Computed values

When BAl4As4Sb (I-4m2) (+3% shear strain between [100] and [001]) is calculated with PET-OMAD-S+D3(BJ) (machine-learned potential) (remark: without LO-TO splitting), the ω_max(Γ) is 560 cm⁻¹.
We ran DD-RSH-CAM on In2Zn3Se6 (R3) and found that its computed E_gap is 2.04 eV.
When GaB3Sb2As2 (Cm) (-1% uniaxial strain along [010]) is calculated with DFT-r2SCAN, the longest B–neighbour distance in the first coordination sphere is 2.390 angstrom and the average lateral strain is 0.165 %.
We ran DFT (LDA) on GaZn2AuBa (I4mm) and found that its computed E_gap is 0.00 eV.
When Zn6Mg2S5Se3 (P3m1) is calculated with DFT-PBEsol, the lowest Γ-point phonon frequency excluding acoustic modes (imaginary reported as negative) is 24.13 cm⁻¹, the directionally averaged lattice thermal conductivity κ_L at 300 K is 9.428 W/mK, the κ_L perpendicular to c at 300 K is 11.11 W/mK, the c-axis lattice thermal conductivity at 300 K is 6.057 W/mK and the average κ_L at 300 K (isotopically pure) is 9.863 W/mK.
When LaSeCl (F-43m) is calculated with DFT-HSE06, the computed smallest valence-to-conduction band gap at the same k-point is 4.296 eV and the median energy of optical transitions is 6.849 eV.
When B2CS (I-42d) is calculated with DFT (LDA), the lowest Γ-point phonon frequency excluding acoustic modes (imaginary reported as negative) is 394.4 cm⁻¹.
When Lu3MgO (Pmmm) is calculated with SevenNet-l3i5 (machine-learned potential) (remark: doubtful: it relaxed to a cell whose proportions differ from the given one's by over 8%), the lowest Γ-point phonon frequency excluding acoustic modes (imaginary reported as negative) is 64.72 cm⁻¹.
When AlTi2N (P6_3/mmc) (+2% uniaxial strain along [1-100]) is calculated with DFT-r2SCAN, the volume is 13.2 Å3/atom.
When NiAu (P4/nmm) (at 8 GPa) is calculated with rMS-RPBEl, the magnetization M is 0.30 μ_B/atom.
We ran optB88-vdW on Co2WTi3 (P4/mmm) and found that its electronic density of states near the Fermi level (within about 0.4 eV) is 0.979 states/eV per atom.
We ran DFT-r2SCAN on InYAgNaI6 (R3) and found that its E_f is -1.23 eV atom⁻¹.